With GGA-PBE, we obtain for a nickel substitutional on aluminum in GaAlP2 (R3m) (1 of 7 replaced) a substitutional energy of 2.3 eV.
With PET-MAD-S 1.6 (machine-learned potential), we obtain for a gallium substitutional on germanium in Sn7Ge (P-43m) (1 of 4 replaced) a substitutional energy of -0.1 eV.
With PET-MAD-S 1.6 (machine-learned potential), we obtain for a niobium substitutional on rhenium in ReO3 (P6322) (1-in-6 doping, with +1.5% equibiaxial strain parallel to (0001)) a substitutional energy of -3.4 eV.
With AM05, we obtain for a gold substitutional on platinum (12-fold site) in Pt5HgP (P4/mmm) (1 of 20 replaced) (remark: doubtful: it includes the strain energy of another functional's geometry) a substitutional energy of 0.0 eV.
With PET-OMat-S (machine-learned potential), we obtain for a germanium substitutional on silicon (site 2 of 4) in TiPt3Si4 (Pm) (1 of 16 replaced) a substitutional energy of 0.3 eV.
With GGA-PBEsol, we obtain for a beryllium substitutional on boron in BaInBO3F2 (P-62c) (1 of 6 replaced) a substitutional energy of 3.4 eV.
Calculations on a gallium substitutional on aluminum in MnFe2Al (Immm) (biaxial ε∥ = +0.75% in (100) ({110} in cubic indices), 1/8 substitution) with GGA-PBEsol yield a substitutional energy of 0.4 eV.
Calculations on Cl substituting for Se in MoSSe (P-6m2) (1 in 8) with DFT-LDA (remark: doubtful: it includes the strain energy of another functional's geometry) yield a substitutional energy of 0.3 eV.
Calculations on Ti substituting for Zr in HfZrC2 (P4/mmm) (1 in 8) with PET-OMat-S (machine-learned potential) yield a substitutional energy of 0.5 eV.
With r²SCAN, we obtain for a hafnium substitutional on niobium in Ti5NbN6 (P-3m1) (1 of 4 replaced) (remark: doubtful: two programs disagree under PBEsol) a substitutional energy of -1.5 eV.
Calculations on a titanium substitutional on vanadium in SbVSe4 (P-6m2) (1 of 4 replaced) with SevenNet-0 (machine-learned potential) (remark: doubtful: it includes the strain energy of another functional's geometry) yield a substitutional energy of -1.6 eV.
With GGA-PBEsol, we obtain for a carbon substitutional on nitrogen (site 4 of 6) in InAlN2 (Cm) (1 of 18 replaced) a substitutional energy of 4.0 eV.
Calculations on a boron substitutional on silicon in Si2N2O (Cmc21) (1 of 12 replaced) with SevenNet-0 (machine-learned potential) yield a substitutional energy of 2.4 eV.
Calculations on a copper substitutional on iron in FeAu7 (I4/mmm) (1 of 4 replaced) with WC (remark: doubtful: it includes the strain energy of another functional's geometry) yield a substitutional energy of -0.9 eV.
With GGA-PBE, we obtain for a gallium substitutional on germanium (site 3 of 3) in Ge3Si5 (P3m1) (1 of 12 replaced) (remark: doubtful) a substitutional energy of 0.4 eV.
With DFT-LDA, we obtain for Ag substituting for Zn (site 2 of 3) in MgCd2Zn3O6 (P3m1) (1 in 9) (remark: doubtful: it includes the strain energy of another functional's geometry) a substitutional energy of 3.8 eV.
Calculations on a gallium substitutional on platinum in PtHgSn (F-43m) (1 of 8 replaced) with GGA-PBE (remark: doubtful: it includes the strain energy of another functional's geometry) yield a substitutional energy of 0.6 eV.
Calculations on an indium substitutional on tin in SnSi3C2Ge2 (P3m1) (1 of 4 replaced) with r²SCAN yield a substitutional energy of -0.5 eV.
Calculations on a tin substitutional on silicon in CoNi3Si8 (Pm-3m) (1 of 16 replaced) with GGA-PBE yield a substitutional energy of 1.5 eV.
With r²SCAN, we obtain for a germanium substitutional on aluminum (site 3 of 6) in Mn4Al11 (P-1) (1 of 22 replaced) (remark: doubtful: it includes the strain energy of another functional's geometry) a substitutional energy of 0.5 eV.
Calculations on Ge substituting for As (site 2 of 2) in In2Ga5P5As2 (Cm) (1 in 6) with r²SCAN+D3(BJ)-ATM (remark: doubtful: it includes the strain energy of another functional's geometry) yield a substitutional energy of 1.5 eV.
With GGA-PBEsol, we obtain for Mg substituting for In (next to 12 In) in AuAg4In3 (P-6m2) (1 in 12) (remark: doubtful) a substitutional energy of -0.5 eV.
With MACE-MPA-0 (machine-learned potential), we obtain for a bismuth substitutional on zirconium in a sheet of ZrSe2 (1 of 12 replaced) a substitutional energy of 3.3 eV.
With GGA-PBEsol, we obtain for an arsenic substitutional on nitrogen (site 1 of 2) in Hf4CN2 (I-4m2) (1 of 10 replaced) a substitutional energy of 4.4 eV.